Simulation summary

At the r2SCAN meta-GGA level, a Ga atom (bonded to 4 O; 3.67 Å from the defect) at interstitial H (charge -1; as H on metal; nearest metals Zn at 1.7 Å, In at 1.9 Å, Zn at 2.7 Å, In at 2.9 Å and Ga at 3.3 Å) in amorphous InGaZnO₄ (a-InGaZnO₄) (remark: not checked against measurements; a learned potential made the glass; usually not the lowest form at this charge; includes a lasting rearrangement of the glass; without the cell's charged background, about 0.2 eV higher per unit of positive charge; with the core hole its sign may differ) shows an initial-state Ga 1s core-level binding energy shift relative to the Ga average in the defect-free film of -0.25 eV and a Ga 1s binding energy shift without final-state effects, relative to the same atom in the absence of the defect of -0.49 eV.